According to r2SCAN, DyCuW2O8 (space group P-1) has a strongest infrared line wavenumber of 792 cm⁻¹, a band strength A of the most intense IR absorption of 2824 km/mol, a sum of IR intensities of 11089 km/mol and a highest polar LO phonon frequency of 916 cm⁻¹.

At the r2SCAN level, hexagonal N3 Y1 Zn3 (space group P6₃/mmc) shows a strongest infrared line wavenumber of 330 cm⁻¹, a band strength A of the most intense IR absorption of 4400 km/mol, a sum of IR intensities of 7698 km/mol and a highest polar LO phonon frequency of 626 cm⁻¹.

According to r2SCAN and HSE06, tetragonal Cu1 Eu1 F1 S1 (space group P4/nmm) has a strongest infrared line wavenumber of 162 cm⁻¹, a band strength A of the most intense IR absorption of 405 km/mol, a sum of IR intensities of 1075 km/mol and a highest polar LO phonon frequency of 397 cm⁻¹.

At the r2SCAN level, monoclinic Ba1 H3 N3 Na1 O6 P3 (space group C2/m) shows a strongest infrared line wavenumber of 1209 cm⁻¹, a band strength A of the most intense IR absorption of 1648 km/mol, a sum of IR intensities of 10310 km/mol and a highest polar LO phonon frequency of 3453 cm⁻¹.

At the r2SCAN and HSE06 level, triclinic Cu1 O7 Rb4 Si2 (space group P1̄) shows a strongest infrared line wavenumber of 995 cm⁻¹, a band strength A of the most intense IR absorption of 1436 km/mol, a sum of IR intensities of 6252 km/mol and a highest polar LO phonon frequency of 1063 cm⁻¹.

At the r2SCAN level, MgZn3S4 (space group P-43m) shows a strongest infrared line wavenumber of 278 cm⁻¹, a band strength A of the most intense IR absorption of 1608 km/mol, a sum of IR intensities of 2409 km/mol and a highest polar LO phonon frequency of 396 cm⁻¹.

At the r2SCAN level, orthorhombic F1 H1 Mg1 O1 (space group Pnma) shows a strongest infrared line wavenumber of 401 cm⁻¹, a band strength A of the most intense IR absorption of 280 km/mol, a sum of IR intensities of 1535 km/mol and a highest polar LO phonon frequency of 3830 cm⁻¹.

According to r2SCAN+U and HSE06, hexagonal Fe1 H2 O6 P2 Rb1 (space group P6₃mc) has a strongest infrared line wavenumber of 1041 cm⁻¹, a band strength A of the most intense IR absorption of 2756 km/mol, a sum of IR intensities of 8548 km/mol and a highest polar LO phonon frequency of 2560 cm⁻¹.